We ran DFT-HSE06 on the neutral point defect V_O (site 2 of 4) in Cs₂Li₂O₄Ti (space group P-1) (simulation box of 36 atoms) and found that its theoretical maximum gap around the Fermi energy is 3.575 eV and its theoretical energy separation between the highest filled and lowest empty states is 1.960 eV.